DFT results

Formula & Space group & System & Theory & Remark & ΔE$_{sub}$ [eV] \\
\hline
rhombohedral CsIF$_{6}$ (cesium hexafluoroiodate(V)) & R$\bar{3}$, #148 & substitutional chlorine impurity at the fluorine site (ClF), 1 in 18 & r2SCAN & - & 1.2 \\
trigonal SbTe & P$\bar{3}$m1, #164 & substitutional arsenic impurity at the antimony site (AsSb) (site 1 of 3), 1 in 24 & HSE06+D3(BJ) & doubtful: it includes the strain energy of another functional's geometry & 0.4 \\
SrCa2LaIr & P2/m & Pt substituting for Ir, 1 in 6 & r2SCAN & - & -1.1 \\
Y$_{2}$MnPt$_{3}$Si$_{4}$ & P$\bar{4}$m2 & substitutional Mo on the Mn site, 1 in every 4 substituted & HSE06 & doubtful: it includes the strain energy of another functional's geometry & -7.3 \\
SrMg6Ga2 & P4/mmm & Al substituting for Mg (site 1 of 3), 1 in 24 & r2SCAN & - & 0.1 \\
orthorhombic TaO$_{2}$F (tantalum dioxide fluoride) & Imma, #74 & substitutional niobium impurity at the tantalum site (NbTa), 1 in 8 & MACE-MPA-0 (machine-learned potential) & - & 1.1 \\
tetragonal Ir$_{5}$TiMg$_{2}$B$_{2}$ & P4/mbm, #127 & substitutional carbon impurity at the boron site (CB), 1 in 8 & PBEsol & doubtful & 2.2 \\
monoclinic SnHgAg$_{2}$Se$_{2}$Te$_{2}$ & C2, #5 & substitutional cadmium impurity at the silver site (CdAg), 1 in 8 & LDA & doubtful: it includes the strain energy of another functional's geometry & -0.5 \\
orthorhombic CoUO$_{4}$ & Imma, #74 & substitutional iron impurity at the cobalt site (FeCo), 1 in 4 & HSE06 & doubtful: it includes the strain energy of another functional's geometry & -0.1 \\
D03 GaFe$_{3}$ & - & substitutional mercury impurity at the gallium site (HgGa), 1 in 8 & r2SCAN & - & 1.9 \\
L12 NbRu3 & Pm-3m & Rh substituting for Nb, 1 in 8 & HSE06 & doubtful: it includes the strain energy of another functional's geometry & 1.7 \\
keithconnite (Pd$_{20}$Te$_{7}$) & - & substitutional cadmium impurity at the palladium site (CdPd) (site 3 of 4), 1 in 20 & SevenNet-l3i5 (machine-learned potential) & - & 0.0 \\
monoclinic AgSrO$_{2}$ & C2/m, #12 & substitutional gold impurity at the silver site (AuAg) (10-fold site), 1 in 6 & MACE-MPA-0 (machine-learned potential) & - & 0.0 \\
Cu2CdGeTe4 & I-42m & Hg substituting for Cu, 1 in 8 & PET-MAD-S 1.6 (machine-learned potential) & - & 0.3 \\
monoclinic Ni$_{2}$Hf$_{3}$Si$_{4}$ & C2/m, #12 & substitutional aluminum impurity at the silicon site (AlSi) (3-fold site), 1 in 12 & vdW-DF3-opt2 & doubtful: it includes the strain energy of another functional's geometry & 0.6 \\
tetragonal Tl$_{9}$GdTe$_{6}$ & I4/m, #87 & substitutional mercury impurity at the thallium site (HgTl) (9-fold site), 1 in 18 & PET-OMat-S (machine-learned potential) & - & 0.7 \\
orthorhombic Hg$_{2}$Ba & Imma, #74 & substitutional gold impurity at the mercury site (AuHg), 1 in 16 & HSE06 & - & -0.3 \\
tetragonal Ga$_{2}$MgSiN$_{4}$ & I$\bar{4}$2m, #121 & substitutional germanium impurity at the gallium site (GeGa), 1 in 10 & PBEsol & - & 2.4 \\
orthorhombic ZrSc$_{3}$N$_{4}$ & Cmmm, #65 & substitutional carbon impurity at the nitrogen site (CN) (next to 4 Sc and 2 Zr), 1 in 16 & MACE-MPA-0 (machine-learned potential) & - & 2.7 \\
GaMo$_{2}$C MAX phase & - & substitutional cobalt impurity at the molybdenum site (CoMo), 1 in 16 & MACE-MPA-0 (machine-learned potential) & - & 0.6 \\
orthorhombic GaPt$_{7}$Ca$_{2}$P$_{3}$ & F222, #22 & substitutional selenium impurity at the phosphorus site (SeP) (4-fold site), 1 in 12 & MACE-MPA-0 (machine-learned potential) & - & 0.7 \\
trigonal Cd$_{2}$MgS$_{3}$ & P3m1, #156 & substitutional bismuth impurity at the sulfur site (BiS) (site 1 of 6), 1 in 18 & r2SCAN & - & 4.2 \\
rhombohedral Mn$_{4}$As$_{6}$S$_{3}$ & R3m, #160 & substitutional germanium impurity at the arsenic site (GeAs) (site 2 of 4), 1 in 12 & SevenNet-l3i5 (machine-learned potential) & - & -0.1 \\
palmierite-type Nb$_{2}$Ba$_{3}$O$_{8}$ & R$\bar{3}$m, #166 & substitutional tantalum impurity at the niobium site (TaNb), 1 in 4 & r2SCAN & doubtful & -0.5 \\